{"formula": "N dangling bond (two Si back-bonds) carrying added F in the interface region of Si3N4 on polar Al0.25Ga0.75N", "case": "N-face (000-1) Al0.25Ga0.75N/a-Si3N4 interface 2, 4.6 Å into the Si3N4", "xc": "DFT-HSE06", "remark": "one site in one model; the site was built around H, so may be tight; a lower structure may be missing; the passivant doesn't stay bonded at the defect; the defect moves or rebonds away from this site; not checked against measurements", "Eb (>0 bound) vs. interstitial F at 4.7 Å in a-Si3N4, EF = E_CBM(Al0.25Ga0.75N) [eV]": -1.75}